First-principles data

compound	symmetry	case	method	remark	result
amorphous phase of Y$_2$O$_3$	-	one N2 molecule, at one cell's bottleneck, in a ring of 4 Y and 4 O atoms, centred 1.6 Å from the nearest atom of the undisturbed glass, closest contact N to O 2.19 Å	rev-vdW-DF2 on r2SCAN+rVV10 geometries	not checked against measurements; a learned potential made the glass; bonds of the glass change; the gas is partly an ion, which semilocal DFT favours; a lower path may be missing	gas permeation barrier, taken as the maximum insertion energy along the easiest path through the glass with respect to the free gas 3.30 eV; diffusion barrier (highest point on the lowest-barrier path through the glass, relative to the lowest-energy site) 2.23 eV
NiSi$_2$	Fm$\bar{3}$m	fluorite structure, uniaxial tension along [100], all other stress components relaxed	r2SCAN	-	stored elastic energy at 30% elongation 285.7 meV per atom; stored elastic energy at 32.5% elongation 326.6 meV per atom; stored elastic energy at 35% elongation 369.0 meV per atom; stored elastic energy at 37.5% elongation 413.0 meV per atom
rutile SnO$_2$	-	complex formed by In at the Sn position and Al at the Sn position, charge -1, spin 1/2, about Cs symmetry, nucleus: Sn with 6 O at 2.02 to 2.11 Å, 3.72 Å from the atom with the most spin	DD-PBE0 on HSE06 geometries	-	net unpaired spin inside the atomic Voronoi polyhedron 0.000 electrons
Mo	Im$\bar{3}$m	Al-P pair (Al on Mo's site and P on Mo's site), supercell of 108 sites, pair distance 3.23 Å, ideal sites 3.15 Å apart, 4 shared host neighbours	r2SCAN	this method missed its lab check on indium's pairs in Cu and Ag	binding energy (positive for attraction) -0.162 eV